Calculated properties

[RPBE] near-interfacial oxygen vacancy in the Al₂SiO₅/GaN(0001) system, 3.0 Å into the amorphous Al2SiO5 from interface 1, the Ga face, (0001), of GaN against Al2SiO5, total charge 0, reaction: the O vacancy + H2 → 2 H on its cations (remark: one path at one site in one model; may include a change elsewhere in the stack; not checked against measurements): energy of the initial state relative to the neutral site alone and H2 in the gas = 0.92 eV, energy of the transition state relative to the neutral site alone and H2 in the gas = 1.84 eV, energy of the final state relative to the neutral site alone and H2 in the gas = 0.54 eV
[DFT (r2SCAN)] Al₃Ru₂ [I4/mmm], substitutional In impurity at the Ru site, Δμi ≤ 0 and vacancy E_f ≥ 0 as the only bounds on the rich limits, no limits from other compounds (remark: not checked against measurements): solution energy (Ru-rich, In from bulk In) = 2.49 eV, solution energy (Al-rich, In from bulk In) = 0.58 eV
[PBEsol on HSE06 geometries] zinc-blende GaAs [F-43m], Se on As's site next to a vacancy of Ga, charge -1, spin 1/2, about Cs symmetry, nucleus: Ga with 4 As at 2.43 to 2.47 Å, 2.43 Å from the atom with the most spin, mean of 2 alike (remark: probably depends on the cell's size; the isotropic part lacks core polarization): isotropic ⁶⁹Ga hyperfine coupling a = -11.9 MHz, axial ⁶⁹Ga hyperfine coupling b (A∥ = a + 2b) = 1.72 MHz
[DFT (PBEsol)] α-titanium, substitutional Rh dopant (remark: this method missed its lab check): relaxation volume = -5.3 Å³, slope of the formation energy with tensile biaxial strain in the (001) plane = 32 meV/%, slope of the formation energy with tensile strain under uniaxial stress along [100] = 9 meV/%
[r²SCAN+rVV10] rs-GaN with 12.5 cation% Be and 12.5 cation% Ge, zero external stress, random alloy modelled by one Ga₃₆Be₆Ge₆N₄₈ SQS (remark: this method missed its lab check): energy relative to the wurtzite phase = 865.5 meV per formula unit
[hybrid DFT (HSE06)] an As dangling bond (backed by two Ga and one Al) with added H near the interface of Al2O3 on As-terminated GaAs(001), 1.0 Å into the GaAs from interface 2, the lower As-terminated (001) face of GaAs against Al2O3 (remark: one site in one model): net spin moment (charge state 0) = 0.00 μB
[r²SCAN+rVV10//rev-vdW-DF2] Ir(CH₂CHCH₂)₃(ads) on O-precovered Ir(111) with an O areal density of 5.0 × 10^14 cm⁻², 1.61 nm² of surface per periodic cell (remark: the same calculation in rev-vdW-DF2 missed its lab check on clean surfaces): adsorption energy (negative if bound) = -1.78 eV, change in adsorption energy from the clean surface (positive if weaker) = -0.07 eV
[r²SCAN on HSE06 geometries] zinc-blende GaP [F-43m], vacancy of Ga next to interstitial H, charge -1, spin 1/2, about Cs symmetry, nucleus: P with 4 Ga at 2.36 to 2.38 Å, 3.82 Å from the atom with the most spin, mean of 2 alike: net spin on the atom (in its Voronoi cell) = 0.045 electrons